Q: What does ωB97X-D3(BJ) give for gaseous Ta(iPr)F4 (name: tetrafluoro(isopropyl)tantalum)?
A: The maximum F–Ta–F valence angle is 178 deg.